Computed values

Ta5Hf2 (I4/mmm)
functional: r2SCAN
DOS within ~0.2 eV of EF: 1.410 states/eV per atom

ZnCu2CrN (P4/mmm)
functional: PBEsol
DOS within ~0.2 eV of EF: 0.507 states/eV per atom
DOS spin polarization near EF: 24.67 %
largest single-site spin moment (m_max): 1.407 μ_B
magneto-crystalline anisotropy energy per atom (positive values indicate an easy axis): -0.031 meV atom⁻¹
MCA energy density (+ easy axis, − easy plane): -0.441 MJ/m³
atomic orbital magnetic moment (most magnetic element): -0.010 μ_B

Ru4Ir2MoW (Amm2)
functional: MGGAC
DOS within ~0.2 eV of EF: 0.547 states/eV per atom

SnAu4K4Si (C2)
functional: MS-PBEl
DOS within ~0.2 eV of EF: 0.244 states/eV per atom

V2ZrN (P4/nmm)
functional: r2SCAN+SOC
DOS within ~0.2 eV of EF: 0.796 states/eV per atom

Co5Ti (Cm), (010) biaxial strain, ε = +0.75%
functional: r2SCAN
remark: doubtful
DOS within ~0.2 eV of EF: 0.915 states/eV per atom
DOS spin polarization near EF: -42.00 %
largest single-site spin moment (m_max): 1.670 μ_B

ZnRhTe (F-43m), +2.4% biaxial strain in the (110) plane
functional: r2SCAN
remark: doubtful: the differences between the cells may be largely numerical noise or rounding
DOS within ~0.2 eV of EF: 0.439 states/eV per atom

Ag2Te2Se (C2/m), -4.5% biaxial strain in the (001) plane
functional: r2SCAN
DOS within ~0.2 eV of EF: 0.460 states/eV per atom
half-trace of the in-plane stress tensor (compression negative): -2.589 GPa

MoNi7 (Fm-3m), -3% biaxial strain in the (001) plane
functional: PBEsol
remark: doubtful: the average over energy may be far from the value at the Fermi level itself, and can even change the other way
DOS within ~0.2 eV of EF: 1.270 states/eV per atom

L10 IrTi, uniaxial strain ∥ [001]: -1.6%
functional: OFR2
DOS within ~0.2 eV of EF: 0.932 states/eV per atom
avg. Fermi velocity vF: 4.218 10⁵ m/s
uniaxial stress (tension positive): -3.424 GPa

WIr2Co (Amm2)
functional: PBEsol+SOC
DOS within ~0.2 eV of EF: 0.689 states/eV per atom
largest single-site spin moment (m_max): 0.636 μ_B
largest orbital moment magnitude on any atom: 0.036 μ_B

Ag4Ir5 (I4/mmm)
functional: OFR2
DOS within ~0.2 eV of EF: 0.724 states/eV per atom

Pd3Se4 (C2/m), uniaxial strain ∥ [100]: -0.5%
functional: PBEsol
DOS within ~0.2 eV of EF: 0.445 states/eV per atom
strain energy Es: 0.115 meV atom⁻¹
uniaxial stress (tension positive): -0.331 GPa

Sr2Zn3Al5 (P-4m2), +1.5% biaxial strain in the (110) plane
functional: PBEsol+D3(BJ)
remark: doubtful
DOS within ~0.2 eV of EF: 0.366 states/eV per atom

Sn2InPd4Sb (Pmm2), constrained to the Ni4InSn2Sb lattice
functional: HSE06
DOS within ~0.2 eV of EF: 0.294 states/eV per atom

AuRu2Y3 (P4/mmm)
functional: HSEsol
DOS within ~0.2 eV of EF: 0.418 states/eV per atom